[r²SCAN] Ni4RhCu4 (space group I4/mmm): average partial charge on nickel by Bader partitioning = 0.03 e, average partial charge on rhodium by Bader partitioning = -0.33 e, average partial charge on copper by Bader partitioning = 0.05 e
[r²SCAN+U] bilayer Ruddlesden–Popper La₃Ni₂O₇ (space group Cmcm): average partial charge on lanthanum by Bader partitioning = 2.12 e, average partial charge on nickel by Bader partitioning = 1.37 e, average partial charge on oxygen by Bader partitioning = -1.30 e
[r²SCAN+rVV10] Al₄MnSe₈Zn (space group P4̄): average partial charge on zinc by Bader partitioning = 0.83 e, average partial charge on manganese by Bader partitioning = 1.13 e, average partial charge on aluminum by Bader partitioning = 2.22 e, average partial charge on selenium by Bader partitioning = -1.36 e
[r²SCAN] Co₂Ta₃Ti (space group Fmm2): average partial charge on titanium by Bader partitioning = 1.26 e, average partial charge on tantalum by Bader partitioning = 0.49 e, average partial charge on cobalt by Bader partitioning = -1.36 e
[r²SCAN] Ag₂O₁₂SrV₄ (space group P4/nbm): average partial charge on silver by Bader partitioning = 0.81 e, average partial charge on strontium by Bader partitioning = 1.70 e, average partial charge on vanadium by Bader partitioning = 2.25 e, average partial charge on oxygen by Bader partitioning = -1.03 e
[r²SCAN] Na3Mn3CrSe8 (space group R-3m): average partial charge on sodium by Bader partitioning = 0.85 e, average partial charge on manganese by Bader partitioning = 1.22 e, average partial charge on chromium by Bader partitioning = 1.27 e, average partial charge on selenium by Bader partitioning = -0.93 e
[r²SCAN] Co₃Fe (space group Imma): average partial charge on iron by Bader partitioning = 0.27 e, average partial charge on cobalt by Bader partitioning = -0.09 e
[r²SCAN] Pt₁₂RhZn₃ (space group P4/mmm): average partial charge on rhodium by Bader partitioning = 0.33 e, average partial charge on platinum by Bader partitioning = -0.23 e, average partial charge on zinc by Bader partitioning = 0.81 e
[r²SCAN+rVV10] C₂₂H₂₂Ag₂N₈O₆S₂ (space group P1̄): average partial charge on silver by Bader partitioning = 0.59 e, average partial charge on carbon by Bader partitioning = 0.31 e, average partial charge on oxygen by Bader partitioning = -1.41 e, average partial charge on nitrogen by Bader partitioning = -1.33 e, average partial charge on hydrogen by Bader partitioning = 0.19 e, average partial charge on sulfur by Bader partitioning = 3.40 e
[r²SCAN] AgHfZn (space group P6̄m2): average partial charge on hafnium by Bader partitioning = 1.25 e, average partial charge on silver by Bader partitioning = -0.86 e, average partial charge on zinc by Bader partitioning = -0.39 e
[r²SCAN+rVV10] As₂OS₂ (space group P1): average partial charge on arsenic by Bader partitioning = 1.23 e, average partial charge on oxygen by Bader partitioning = -1.20 e, average partial charge on sulfur by Bader partitioning = -0.63 e
[r²SCAN] Mg5TaIr6 (space group Immm): average partial charge on magnesium by Bader partitioning = 1.62 e, average partial charge on tantalum by Bader partitioning = 1.68 e, average partial charge on iridium by Bader partitioning = -1.63 e
[r²SCAN+rVV10] Br₆IrMg (space group C2/m): average partial charge on magnesium by Bader partitioning = 1.71 e, average partial charge on iridium by Bader partitioning = 0.79 e, average partial charge on bromine by Bader partitioning = -0.42 e
[r²SCAN] CEu₂O₇Si (space group P1̄): average partial charge on europium by Bader partitioning = 2.19 e, average partial charge on silicon by Bader partitioning = 3.30 e, average partial charge on carbon by Bader partitioning = 2.40 e, average partial charge on oxygen by Bader partitioning = -1.44 e
[r²SCAN] Ni3Te2 (space group P21/m): average partial charge on nickel by Bader partitioning = 0.05 e, average partial charge on tellurium by Bader partitioning = -0.08 e
[r²SCAN] Au₁₁GaSr (space group C2/m): average partial charge on strontium by Bader partitioning = 1.52 e, average partial charge on gold by Bader partitioning = -0.21 e, average partial charge on gallium by Bader partitioning = 0.77 e
[r²SCAN] InNi₅Si (space group P4/mmm): average partial charge on nickel by Bader partitioning = -0.23 e, average partial charge on indium by Bader partitioning = 0.52 e, average partial charge on silicon by Bader partitioning = 0.62 e
[r²SCAN+rVV10] CdGaCl5 (space group C2/c): average partial charge on cadmium by Bader partitioning = 1.25 e, average partial charge on gallium by Bader partitioning = 1.66 e, average partial charge on chlorine by Bader partitioning = -0.58 e
[r²SCAN] BFe₂Si₂Y₂ (space group C2/m): average partial charge on yttrium by Bader partitioning = 1.71 e, average partial charge on iron by Bader partitioning = -0.51 e, average partial charge on silicon by Bader partitioning = -0.72 e, average partial charge on boron by Bader partitioning = -0.96 e
[r²SCAN] As₄ScYZr₂ (space group P2/m): average partial charge on yttrium by Bader partitioning = 1.74 e, average partial charge on scandium by Bader partitioning = 1.65 e, average partial charge on zirconium by Bader partitioning = 1.74 e, average partial charge on arsenic by Bader partitioning = -1.72 e
[r²SCAN] AlGaSr (space group P4/nmm): average partial charge on strontium by Bader partitioning = 1.27 e, average partial charge on gallium by Bader partitioning = -1.76 e, average partial charge on aluminum by Bader partitioning = 0.49 e
[r²SCAN] Ag₂Se₆TaV₂ (space group C2/m): average partial charge on silver by Bader partitioning = 0.46 e, average partial charge on tantalum by Bader partitioning = 1.94 e, average partial charge on vanadium by Bader partitioning = 1.33 e, average partial charge on selenium by Bader partitioning = -0.92 e
[r²SCAN] NS₂Sc₆ (space group P2₁/c): average partial charge on scandium by Bader partitioning = 0.96 e, average partial charge on nitrogen by Bader partitioning = -2.02 e, average partial charge on sulfur by Bader partitioning = -1.87 e
[r²SCAN+U+rVV10] NH₄MnPO₄·H₂O (space group Pnma): average partial charge on nitrogen by Bader partitioning = -1.21 e, average partial charge on hydrogen by Bader partitioning = 0.55 e, average partial charge on manganese by Bader partitioning = 1.59 e, average partial charge on phosphorus by Bader partitioning = 3.86 e, average partial charge on oxygen by Bader partitioning = -1.50 e
[r²SCAN] Ir₂Pt₃Ti₄ (space group C2/m): average partial charge on titanium by Bader partitioning = 1.51 e, average partial charge on iridium by Bader partitioning = -1.21 e, average partial charge on platinum by Bader partitioning = -1.22 e
[r²SCAN+rVV10] AgCs₂I₆Sb (space group Fm3̄m): average partial charge on cesium by Bader partitioning = 0.86 e, average partial charge on silver by Bader partitioning = 0.40 e, average partial charge on antimony by Bader partitioning = 1.01 e, average partial charge on iodine by Bader partitioning = -0.52 e
[r²SCAN] B₂N₄Sr₃ (space group P2₁2₁2₁): average partial charge on strontium by Bader partitioning = 1.55 e, average partial charge on boron by Bader partitioning = 2.05 e, average partial charge on nitrogen by Bader partitioning = -2.19 e
[r²SCAN] Mn₂Ru₃V (space group P4/mmm): average partial charge on vanadium by Bader partitioning = 1.18 e, average partial charge on manganese by Bader partitioning = 0.69 e, average partial charge on ruthenium by Bader partitioning = -0.85 e
[r²SCAN+rVV10] Cl₆Na₂Ta (space group P2₁/c): average partial charge on sodium by Bader partitioning = 0.89 e, average partial charge on tantalum by Bader partitioning = 2.30 e, average partial charge on chlorine by Bader partitioning = -0.68 e
[r²SCAN] Nb₂RuTe₄ (space group C2/m): average partial charge on ruthenium by Bader partitioning = 0.00 e, average partial charge on niobium by Bader partitioning = 1.05 e, average partial charge on tellurium by Bader partitioning = -0.52 e
[r²SCAN] AgPd₂Sc₄ (space group R3̄m): average partial charge on scandium by Bader partitioning = 1.49 e, average partial charge on palladium by Bader partitioning = -2.34 e, average partial charge on silver by Bader partitioning = -1.29 e
[r²SCAN+rVV10] CsTlGeS3 (space group P-1): average partial charge on cesium by Bader partitioning = 0.83 e, average partial charge on thallium by Bader partitioning = 0.61 e, average partial charge on germanium by Bader partitioning = 1.40 e, average partial charge on sulfur by Bader partitioning = -0.94 e